Simulation summary

HSE06 predicts that a single oxygen vacancy with 2 extra F near the amorphous SiO<sub>2</sub>/amorphous InGaZnO<sub>4</sub> heterointerface (model 2) (5.7 Å into the a-SiO<sub>2</sub> from interface 2) (remark: one site in one model; shallow levels aren't counted) has a stable charge q between the valence and conduction band edges of a-InGaZnO<sub>4</sub> of 0.00 e.
HISS gives an O vacancy with added F near the interface of amorphous Al2O3 on amorphous InGaZnO4 (2.0 Å into the amorphous Al2O3 from interface 2) (remark: one site in one model; shallow levels aren't counted) a stable charge q between the valence and conduction band edges of a-InGaZnO<sub>4</sub> of 1 e.
HSE06 gives an O vacancy near the interface of amorphous HfO2 on amorphous InGaZnO4 (4.4 Å into the amorphous HfO2 from interface 2, at a site bonded to 3 Hf) (remark: one site in one model; shallow levels aren't counted; a lower structure may be missing) a stable charge q between the valence and conduction band edges of a-InGaZnO<sub>4</sub> of 2 e.